Calculated properties

1. neutral complex [Zr(C2H2O3)(OH)2(H2O)3] in water, pentagonal bipyramidal, singlet, ligand bound by 1 alcohol O and 1 carboxyl O; ligand, in any protonation state: glycolate: ωB97M-V/SMD//B3LYP-D4 with 12 explicit outer waters total intrinsic atomic orbital (IAO) charge on the outer waters 0.06 e
2. aqueous [ScF(OH)(H2O)4]⁺, octahedral, singlet: ωB97M-V/SMD//B3LYP-D4 with 12 explicit outer waters total intrinsic atomic orbital (IAO) charge on the outer waters 0.45 e
3. [RhCl6]³⁻ dissolved in water, singlet octahedral complex: ωB97M-V/SMD//B3LYP-D4 with 12 explicit outer waters total intrinsic atomic orbital (IAO) charge on the outer waters -0.65 e
4. [Ru(NH3)2(H2O)4]3+ in water, S = 1/2 state in an octahedral environment: ωB97M-V/SMD//B3LYP-D4 with 12 explicit outer waters total intrinsic atomic orbital (IAO) charge on the outer waters 0.76 e
5. [VOF4(H2O)]⁻ dissolved in water, singlet octahedral complex: ωB97M-V/SMD//B3LYP-D4 with 12 explicit outer waters total intrinsic atomic orbital (IAO) charge on the outer waters -0.10 e
6. neutral complex [Zr(CO3)(OH)2(H2O)3] in water, pentagonal bipyramidal, singlet, ligand bound by 2 O; ligand, in any protonation state: carbonate: ωB97M-V/SMD//B3LYP-D4 with 12 explicit outer waters total intrinsic atomic orbital (IAO) charge on the outer waters 0.23 e
7. [Mg(C2H4NO2)(H2O)4]+ (solvent: water), octahedral, singlet, ligand bound by 1 amine N and 1 carboxyl O; ligand, in any protonation state: glycinate: ωB97M-V/SMD//B3LYP-D4 with 12 explicit outer waters total intrinsic atomic orbital (IAO) charge on the outer waters 0.27 e
8. Zn(C3H4N2)2(H2O)4²⁺ (aq), octahedral, singlet, ligand bound by 2 ring N, protonated at ring N ×2; ligand, in any protonation state: imidazole: ωB97M-V/SMD//B3LYP-D4 with 12 explicit outer waters total intrinsic atomic orbital (IAO) charge on the outer waters 0.46 e
9. [AsCl4]⁻ dissolved in water, singlet seesaw complex: ωB97M-V/SMD//B3LYP-D4 with 12 explicit outer waters (remark: a species often fell apart among outer waters) total intrinsic atomic orbital (IAO) charge on the outer waters -0.23 e
10. [NiCl(H2O)5]+ (solvent: water), octahedral, spin multiplicity 3: ωB97M-V/SMD//B3LYP-D4 with 12 explicit outer waters total intrinsic atomic orbital (IAO) charge on the outer waters 0.29 e
11. aqueous [Ni(C2O4)(H2O)4], octahedral, triplet, ligand bound by 2 carboxyl O; ligand, in any protonation state: oxalate: ωB97M-V/SMD//B3LYP-D4 with 12 explicit outer waters total intrinsic atomic orbital (IAO) charge on the outer waters 0.11 e
12. [SiO2F(OH)]²⁻ in aqueous solution, tetrahedral geometry, singlet state: ωB97M-V/SMD//B3LYP-D4 with 12 explicit outer waters total intrinsic atomic orbital (IAO) charge on the outer waters -0.61 e
13. aqueous [Co(C5H5N)(H2O)5]²⁺, octahedral, quartet, ligand bound by 1 ring N; ligand, in any protonation state: pyridine: ωB97M-V/SMD//B3LYP-D4 with 12 explicit outer waters total intrinsic atomic orbital (IAO) charge on the outer waters 0.50 e
14. aqueous [MoO2(H2PO4)2(OH)(H2O)]⁻, octahedral, singlet, ligand bound by 2 phosphoryl O, protonated at phosphoryl O ×4; ligand, in any protonation state: phosphate: ωB97M-V/SMD//B3LYP-D4 with 12 explicit outer waters total intrinsic atomic orbital (IAO) charge on the outer waters 0.13 e
15. neutral complex [InF3(H2O)3] in water, singlet octahedral complex: ωB97M-V/SMD//B3LYP-D4 with 12 explicit outer waters total intrinsic atomic orbital (IAO) charge on the outer waters 0.19 e
16. [Sn(HO2)(OH)5]²⁻ in aqueous solution, octahedral, singlet, ligand bound by 1 O, protonated at O; ligand, in any protonation state: peroxide: ωB97M-V/SMD//B3LYP-D4 with 12 explicit outer waters total intrinsic atomic orbital (IAO) charge on the outer waters -0.73 e
17. aqueous [Fe(C3H4N2)2(H2O)4]³⁺, octahedral, sextet, ligand bound by 2 ring N, protonated at ring N ×2; ligand, in any protonation state: pyrazole: ωB97M-V/SMD//B3LYP-D4 with 12 explicit outer waters total intrinsic atomic orbital (IAO) charge on the outer waters 0.76 e
18. [Co(H2PO2)(H2O)5]+ (solvent: water), octahedral, quartet, ligand bound by 1 O; ligand, in any protonation state: hypophosphite: ωB97M-V/SMD//B3LYP-D4 with 12 explicit outer waters total intrinsic atomic orbital (IAO) charge on the outer waters 0.25 e
19. aqueous [Te(HPO4)(OH)5]⁻, octahedral, singlet, ligand bound by 1 phosphoryl O, protonated at phosphoryl O; ligand, in any protonation state: phosphate: ωB97M-V/SMD//B3LYP-D4 with 12 explicit outer waters total intrinsic atomic orbital (IAO) charge on the outer waters -0.15 e
20. Al(NH2OH)(OH)(H2O)4²⁺ (aq), octahedral, singlet, ligand bound by 1 O on N, protonated at amine N; ligand, in any protonation state: hydroxylamine: ωB97M-V/SMD//B3LYP-D4 with 12 explicit outer waters total intrinsic atomic orbital (IAO) charge on the outer waters 0.55 e
21. Co(NH3)6²⁺ (aq), octahedrally coordinated, quartet spin state: ωB97M-V/SMD//B3LYP-D4 with 12 explicit outer waters (remark: a structure keeps a stray imaginary mode) total intrinsic atomic orbital (IAO) charge on the outer waters 0.17 e
22. [NbO(C2H4NO2)(OH)3]⁻ dissolved in water, octahedral, singlet, ligand bound by 1 amine N and 1 carboxyl O; ligand, in any protonation state: glycinate: ωB97M-V/SMD//B3LYP-D4 with 12 explicit outer waters total intrinsic atomic orbital (IAO) charge on the outer waters -0.27 e
23. aqueous [Zr(NO2)(OH)3(H2O)2], octahedral, singlet, ligand bound by 1 O; ligand, in any protonation state: nitrite: ωB97M-V/SMD//B3LYP-D4 with 12 explicit outer waters total intrinsic atomic orbital (IAO) charge on the outer waters 0.17 e
24. [Bi(NH3)3(H2O)3]3+ in water, roughly octahedral, singlet: ωB97M-V/SMD//B3LYP-D4 with 12 explicit outer waters total intrinsic atomic orbital (IAO) charge on the outer waters 0.52 e
25. [Cu(C2H4NO2)(H2O)3]+ (solvent: water), square pyramidal, doublet, ligand bound by 1 O on N and 1 carbonyl O, protonated at amide N; ligand, in any protonation state: acetohydroxamate: ωB97M-V/SMD//B3LYP-D4 with 12 explicit outer waters total intrinsic atomic orbital (IAO) charge on the outer waters 0.31 e
26. [FeF3(H2O)3]⁻ dissolved in water, high-spin octahedral, S = 2: ωB97M-V/SMD//B3LYP-D4 with 12 explicit outer waters total intrinsic atomic orbital (IAO) charge on the outer waters -0.23 e
27. [Pb(HO2)3(H2O)]⁻ dissolved in water, seesaw, singlet, ligand bound by 3 O, protonated at O ×3; ligand, in any protonation state: peroxide: ωB97M-V/SMD//B3LYP-D4 with 12 explicit outer waters total intrinsic atomic orbital (IAO) charge on the outer waters -0.38 e
28. [Ce(C2H5NO2)(OH)(H2O)5]3+ in water, dodecahedral, singlet, ligand bound by 2 carboxyl O, protonated at amine N; ligand, in any protonation state: glycinate: ωB97M-V/SMD//B3LYP-D4 with 12 explicit outer waters total intrinsic atomic orbital (IAO) charge on the outer waters 0.72 e
29. [RuF2(OH)3(H2O)]²⁻ in aqueous solution, S = 1/2 state in an octahedral environment: ωB97M-V/SMD//B3LYP-D4 with 12 explicit outer waters total intrinsic atomic orbital (IAO) charge on the outer waters -0.72 e
30. aqueous [Ba(C2H3O2)(H2O)7]⁺, dodecahedral, singlet, ligand bound by 1 carboxyl O; ligand, in any protonation state: acetate: ωB97M-V/SMD//B3LYP-D4 with 12 explicit outer waters total intrinsic atomic orbital (IAO) charge on the outer waters 0.16 e
31. Ca(NH2OH)(H2O)7²⁺ (aq), square antiprismatic, singlet, ligand bound by 1 O on N, protonated at amine N; ligand, in any protonation state: hydroxylamine: ωB97M-V/SMD//B3LYP-D4 with 12 explicit outer waters total intrinsic atomic orbital (IAO) charge on the outer waters 0.26 e
32. [WO2(C2O4)(OH)2]²⁻ in aqueous solution, octahedral, singlet, ligand bound by 2 carboxyl O; ligand, in any protonation state: oxalate: ωB97M-V/SMD//B3LYP-D4 with 12 explicit outer waters total intrinsic atomic orbital (IAO) charge on the outer waters -0.35 e